Calculated properties

Compound	Space group	System	Theory	Remark	Transverse speed of sound in a polycrystal [km/s]	Elastic Debye temperature [K]
ordered LuTe₀.₅S₀.₅	No. 160	-	HSE06	-	2.400	278.1
Cr2MoVN4	P3m1	P3m1 order with 4% unlike pairs	PET-OMat-S (machine-learned potential)	-	5.423	862.6
SnZn3S2Se2	Cmm2	-	PBEsol	doubtful	1.917	226.6
ScZrP₂	No. 227	-	MACE-MPA-0 (machine-learned potential)	-	4.285	534.4
Ta₂Co₂AlAs	No. 40	-	MACE-MPA-0 (machine-learned potential)	-	2.183	293.2
Mn₇Co	No. 166	-	r2SCAN	-	2.775	374.9
Mg₃STe₂	No. 44	-	r2SCAN	-	2.180	235.7
Ti₃TaNb₂GeSi₂	No. 44	-	PET-OMAD-S (machine-learned potential)	-	3.210	425.9